First-principles data

## ordered ZnTe0.25S0.75 [P-43m, #215]
r²SCAN+rVV10 results
largest acousto-optic figure of merit for longitudinal sound: 2.84 10⁻¹⁵ s³/kg
largest Brillouin figure n⁷p²/ρv: 58.0 10⁻⁹ m² s/kg
change of the mean refractive index with pressure: -0.06 10⁻³ per GPa
largest stress-optic coefficient: 20.79 per TPa

## monoclinic Bi2O3
r²SCAN+rVV10 results
largest acousto-optic figure of merit for longitudinal sound: 43.19 10⁻¹⁵ s³/kg
largest Brillouin figure n⁷p²/ρv: 931 10⁻⁹ m² s/kg
change of the mean refractive index with pressure: 18.10 10⁻³ per GPa
largest stress-optic coefficient: 20.9 per TPa

## perovskite LaO3Y
r²SCAN+rVV10 results
largest acousto-optic figure of merit for longitudinal sound: 0.45 10⁻¹⁵ s³/kg
largest Brillouin figure n⁷p²/ρv: 36.8 10⁻⁹ m² s/kg
change of the mean refractive index with pressure: 1.32 10⁻³ per GPa
largest stress-optic coefficient: 3.99 per TPa

## cubic ZrO2 [Fm-3m]
r²SCAN+rVV10 results
largest acousto-optic figure of merit for longitudinal sound: 0.96 10⁻¹⁵ s³/kg
largest Brillouin figure n⁷p²/ρv: 103 10⁻⁹ m² s/kg
change of the mean refractive index with pressure: -0.84 10⁻³ per GPa
largest stress-optic coefficient: 4.69 per TPa